Calculated properties

[GGA-PBEsol] SnO, nanosheet: E_vac − E_VBM = 5.54 eV